Computed values

## hexagonal close-packed ruthenium, vacancy-assisted diffusion of substitutional Cr on Ru sites, path: the lowest for long-range travel
DFT-PBEsol results
migration barrier: 2.06 eV